Crystal, Space group, Method, Result
Zn2SeS, P-4m2, DFT-r2SCAN, averaged Zn self-IFC 105 N/m; averaged Se self-IFC 152 N/m; averaged S self-IFC 145 N/m
Ba3ZnO4, "R-3c, no. 167", DFT-r2SCAN, Frohlich constant for electrons 3.54; electron-polaron binding energy Eb 172 meV; e⁻ polaron eff. mass 2.1 m₀; Fröhlich α (holes) 4.65; hole polaron binding energy 228 meV; polaron-renormalized hole effective mass 6.3 m₀